According to r2SCAN meta-GGA, Bi in place of Ge or Si at the interface of Si0.75Ge0.25 on Si(110) (0.6×10¹⁴ per cm²) (remark: the alloy is an ordered stand-in) has an interfacial segregation energy (Si bulk reference) of -0.04 eV and a segregation energy from bulk Si₀.₇₅Ge₀.₂₅ of 0.00 eV.

According to r2SCAN meta-GGA, Zr_Co at the B-type CoSi₂(111)/Si(111) interface (impurity sheet density 1.95×10¹⁴ cm⁻²) (remark: another sort of site lies lower; the contact is strongly strained; a lone dopant may differ; an idealized interface; this method failed its lab check) has a segregation energy from bulk CoSi₂ of 0.56 eV.